crystal & symmetry & theory & density ρ [g/cm3] & avg. NN distance r$_{NN}$ [Å] & average distance between Mo and its 10 nearest neighbours [Å] & average distance between V and its 10 nearest neighbours [Å] \\
\hline
VMoGe4 & Cmmm & r²SCAN & 8.187 & 2.655 & 2.698 & 2.694 \\